DFT results

α-Al2O3 (R-3c), Bi on Al's site, neutral / r2SCAN + T-matrix (remark: not checked against measurements) / resonance frequency for phonon scattering 2.9 THz
cubic diamond (C), substitutional manganese impurity, charge state +1, 2 unpaired electrons / PBEsol (partly with r2SCAN force constants) + T-matrix (remark: not checked against measurements; leaves out scattering by the defect's spin or reorientation; from a small supercell, whose images affect the defect strongly) / resonance frequency for phonon scattering 6.6 THz
4H-SiC (P63mc, no. 186), erbium substitutional on carbon, 4H, C(k) site, q = +2, 1 unpaired e⁻, off-center Er / PBEsol (partly with r2SCAN force constants) + T-matrix (remark: not checked against measurements; the defect's scattering is probably a little low; a weak resonance can come from the cell's size; leaves out scattering by the defect's spin or reorientation; from a small supercell, whose images affect the defect strongly) / resonance frequency for phonon scattering 1.9 THz
cubic BN (F-43m, no. 216), sodium substitutional on boron, charge state -2 / HSE06 (partly with r2SCAN force constants) + T-matrix (remark: not checked against measurements; the defect's scattering is probably a little low; a weak resonance can come from the cell's size) / resonance frequency for phonon scattering 7.7 THz
wurtzite AlN, chlorine substitutional on nitrogen, charge state +2 / HSE06 (partly with r2SCAN force constants) + T-matrix (remark: not checked against measurements; the defect's scattering is probably a little low; a weak resonance can come from the cell's size) / resonance frequency for phonon scattering 5.0 THz
cubic GaAs, bismuth substitutional on gallium, uncharged / HSE06 (partly with r2SCAN force constants) + T-matrix (remark: not checked against measurements; from a small supercell, whose images affect the defect strongly) / resonance frequency for phonon scattering 1.2 THz
wurtzite GaN, phosphorus substitutional on nitrogen, uncharged / r2SCAN + T-matrix (remark: not checked against measurements) / resonance frequency for phonon scattering 4.0 THz
beta-Si3N4, platinum substitutional on silicon, charge state -4, Pt relaxed off-center / PBEsol (partly with r2SCAN force constants) + T-matrix (remark: not checked against measurements; the defect's scattering is probably a little low; a weak resonance can come from the cell's size; this method makes the pure crystal's conductivity far too high) / resonance frequency for phonon scattering 2.3 THz
rock salt MgO, lead substitutional on magnesium, uncharged / r2SCAN + T-matrix (remark: not checked against measurements) / resonance frequency for phonon scattering 2.9 THz
diamond-cubic Ge, interstitial gold, charge state +1 / HSE06 (partly with r2SCAN force constants) + T-matrix (remark: not checked against measurements; rough, as an atom is too loosely held to be harmonic) / resonance frequency for phonon scattering 0.84 THz
zinc blende GeSi, manganese substitutional on silicon, ordered configuration, charge state 0, spin S = 3/2 / PBEsol (partly with r2SCAN force constants) + T-matrix (remark: not checked against measurements; leaves out scattering by the defect's spin or reorientation; rough, as its electronic state depends on the k-points; the real, disordered material conducts heat much less well) / resonance frequency for phonon scattering 1.4 THz
zinc blende InP (F-43m, no. 216), silicon substitutional on indium, charge state +1 / r2SCAN + T-matrix (remark: not checked against measurements; the defect's scattering is probably a little low; a weak resonance can come from the cell's size) / resonance frequency for phonon scattering 3.1 THz
tetragonal GeO2, chlorine substitutional on oxygen, charge state +1 / HSE06 (partly with r2SCAN force constants) + T-matrix (remark: not checked against measurements; the defect's scattering is probably a little low; a weak resonance can come from the cell's size; rough, as an atom is too loosely held to be harmonic) / resonance frequency for phonon scattering 2.0 THz
rutile SnO2 (P42/mnm, no. 136), tungsten substitutional on tin, charge state +2 / HSE06 (partly with r2SCAN force constants) + T-matrix (remark: not checked against measurements; the defect's scattering is probably a little low; a weak resonance can come from the cell's size; the change in the bonds probably reaches beyond the atoms calculated) / resonance frequency for phonon scattering 2.1 THz
diamond cubic Si (Fd-3m, no. 227), substitutional oxygen impurity, neutral charge state, relaxed off-site O, interstitial-vacancy-like configuration / r2SCAN + T-matrix (remark: not checked against measurements) / resonance frequency for phonon scattering 2.1 THz
c-BAs, chromium substitutional on boron, charge-neutral, N↑ − N↓ = 3 / r2SCAN + T-matrix (remark: not checked against measurements; leaves out scattering by the defect's spin or reorientation; rough, as an atom is too loosely held to be harmonic) / resonance frequency for phonon scattering 0.92 THz
rhombohedral GaInZnO4 (R3m, no. 160), lanthanum substitutional on indium, ordered host, defect in charge state 0 / HSE06 (partly with r2SCAN force constants) + T-matrix (remark: not checked against measurements; the real, disordered material conducts heat much less well) / resonance frequency for phonon scattering 1.8 THz
cubic InAs (F-43m, no. 216), indium monovacancy (V_In), charge state -3 / PBEsol (partly with r2SCAN force constants) + T-matrix (remark: not checked against measurements; the defect's scattering is probably a little low; a weak resonance can come from the cell's size; from a small supercell, whose images affect the defect strongly; the host's gap nearly or wholly closes in this functional; a lower structure may have been missed; this charge state may not be the stable one) / resonance frequency for phonon scattering 2.2 THz
zinc-blende BP (F-43m), Mo on B's site, charge -1 / HSE06 (partly with r2SCAN force constants) + T-matrix (remark: not checked against measurements; from a small supercell, whose images affect the defect strongly) / resonance frequency for phonon scattering 3.9 THz
wurtzite BeO (P63mc), Zn on Be's site, neutral / PBEsol (partly with r2SCAN force constants) + T-matrix (remark: not checked against measurements) / resonance frequency for phonon scattering 4.5 THz
wurtzite ZnO (P63mc, no. 186), fluorine substitutional on oxygen, charge state +1 / r2SCAN + T-matrix (remark: not checked against measurements; the defect's scattering is probably a little low; a weak resonance can come from the cell's size) / resonance frequency for phonon scattering 5.5 THz
zinc blende AlAs, tungsten substitutional on aluminum, charge state +1, 2 unpaired electrons / HSE06 (partly with r2SCAN force constants) + T-matrix (remark: not checked against measurements; the defect's scattering is probably a little low; a weak resonance can come from the cell's size; leaves out scattering by the defect's spin or reorientation) / resonance frequency for phonon scattering 1.9 THz